{"compound": "cubic zinc telluride", "space_group": "No. 216", "system": "Cd-for-Zn substitution, charge-neutral", "method": "DFT (PBEsol)", "remark": "a lower structure may have been missed; this charge state may not be the stable one", "d(Cd–Te) for the 4 closest Te atoms [angstrom]": 2.77, "force constant k of the Cd–Te stretch (4 nearest Te atoms) [eV/Å²]": 4.2}